baddeleyite-type hafnia, vacancy–Ba complex (Va_O–Ba_Hf), O site with Hf coordination number 3 and average bond distance 2.08 Å, supercell moment 0 μB for charge +2, 1 μB for charge +1 / DD-r2SCAN (remark: one charge is never the lowest (negative U); such values missed their lab check) / classical (Franck-Condon) emission energy for radiative electron capture at charge +2 0.58 eV
4H-silicon carbide, F–C complex (F_i–C_Si), Si(h) site, total magnetization 0 μ_B (q = +1) and 1 μ_B (q = 0) / r2SCAN (remark: one charge is never the lowest (negative U); such energies were too low in their lab check) / classical (Franck-Condon) emission energy for radiative electron capture at charge +1 0.59 eV / vertical photoionization energy for electron emission from charge state 0 1.70 eV / vertical luminescence energy for valence-band hole capture, initial defect charge 0 0.90 eV / Franck-Condon photoionization energy for hole release from charge +1 2.01 eV